Crystal, Case, Functional, Remark, Result
(2×1) oxygen-covered Mo(110) surface (½ ML in threefold sites), "reaction Ru(EtCp)2 → C14H17Ru* + H* (by C-H scission, on the surface's metal atoms; Ru(EtCp)2 = bis(ethylcyclopentadienyl)ruthenium) at a full inhibitor layer of (dimethylamino)trimethylsilane (bound by SiMe3(NMe2) → SiC3H9* + C2H6N*; 1.1 per nm²), 1.82 nm² supercell", r²SCAN+rVV10, "not checked against measurements; an unconfirmed saddle; the inhibitors move aside, over an unknown barrier", "transition-state energy (relative to the separated reactants) 0.36 eV; activation barrier (from the adsorbed state) 1.29 eV; shift of the transition-state energy by the inhibitor (inhibited less uninhibited surface, each at its best site) 0.79 eV"
clean Cu(111) surface, "tricarbonyl(trimethylenemethane)ruthenium adsorbed on a full inhibitor layer of 1,3-diisopropylimidazol-2-ylidene (bound by IiPr → IiPr*; 1.3 per nm²), 1.48 nm² supercell, gas pressure 10 Pa", transition-state theory on r²SCAN+rVV10, not checked against measurements; with estimated vibrations, "log10 of the equilibrium fractional coverage by the intact molecule, ignoring reactions (250 °C) -9.9"
low-cristobalite SiO2(101) carrying 4.9 Si-H moieties per nm², "(1-ethyl-1,4-cyclohexadiene)(ethylbenzene)ruthenium adsorbed, 1.63 nm² supercell", transition-state theory on HSE06-D3(BJ)//r²SCAN+rVV10, not checked against measurements, Arrhenius activation energy of molecular desorption (250 °C) 0.71 eV; log10 of the rate constant of molecular desorption in s⁻¹ (150 °C) 9.2; log10 of the rate constant of molecular desorption in s⁻¹ (250 °C) 10.8; log10 of the rate constant of molecular desorption in s⁻¹ (350 °C) 11.9; log10 of the rate constant of molecular desorption in s⁻¹ (450 °C) 12.7
clean W(110) surface, "reaction Hf(NMe2)4 → C8H23HfN4* + H* (by C-H scission; Hf(NMe2)4 = tetrakis(dimethylamido)hafnium) at a full inhibitor layer of (dimethylamino)dimethyl(octyl)silane (bound by SiMe2(nOct)(NMe2) → SiC11H26N* + CH3*; 1.3 per nm²), 1.48 nm² supercell", rev-vdW-DF2//r²SCAN+rVV10, not checked against measurements; its electronic state is in doubt, activation barrier (from the adsorbed state) 1.09 eV; reaction energy (from the separated reactants to the adsorbed products) -0.27 eV